Computed values

(100)-oriented tetragonal Co₄Pt₄Ni surface (I4/mmm), 7.9-Å-thick slab; HSE06 hybrid DFT; theoretical bandgap energy 0.00 eV
cubic Ca₃Cu₄Ga₄ (I4̄3m); DFT (PBEsol); N(E) within ~0.4 eV of EF 0.450 states/eV per atom